Calculated properties

formula	system	method	remark	base-10 logarithm of the per-site net rate in s⁻¹ at 150 °C, assuming no competing reactions	base-10 logarithm of the per-site net rate in s⁻¹ at 250 °C, assuming no competing reactions	base-10 logarithm of the per-site net rate in s⁻¹ at 350 °C, assuming no competing reactions	base-10 logarithm of the per-site net rate in s⁻¹ at 450 °C, assuming no competing reactions
SiOCH model surface of methylated a-SiO2 (2.8 Si-CH3/nm², 1.4 OH/nm²)	reaction O-H* + TiCl4 → O-TiCl3* + HCl, 1.45 nm² cell, gas at 10 Pa	transition-state theory on optB88-vdW//r2SCAN+rVV10	r2SCAN+rVV10 missed its lab check on sticking probabilities; one patch of a glass that a learned potential made; the slab may have a lower form	1.7	1.3	1.1	0.9
clean Ru(0001) surface	reaction butanal → C4H7O* + H* (by C-H scission), 1.01 nm² cell, gas at 10 Pa	transition-state theory on r2SCAN+rVV10	this method missed its lab check on sticking probabilities; assumes that the H is carried off	4.5	4.4	4.4	4.4